| formula | symmetry | functional | net magnetic moment μ [μ_B/atom] |
|---|---|---|---|
| Ca6FeN5 | R3c | r²SCAN | 0.25 |
| Mg₅RhPb | P4/mmm | r²SCAN | 0.00 |
| ScTi₄N₅ | Immm | r²SCAN | 0.00 |
| CaTh₂CuAs₃Te | C2 | r²SCAN | 0.00 |
| Na₄Ga₃Ti₃O₁₂Cl | P4̄3n | r²SCAN | 0.00 |
| MnGe₂O₆ | P4₂/mnm | r²SCAN | 0.00 |
| Cs₂Ag₂Cu₂TaVTe₈ | P2 | r2SCAN+rVV10 | 0.00 |
| Mg₅WC₄ | Pmmn | r2SCANh | 0.00 |
| IrPS | P2₁3 | r²SCAN | 0.00 |
| Rb2Si2O5 | P42/nmc | r²SCAN | 0.00 |
| HgTa₂O₆ | Pnma | r²SCAN | 0.00 |
| Li₃BO | R3̄m | r²SCAN | 0.00 |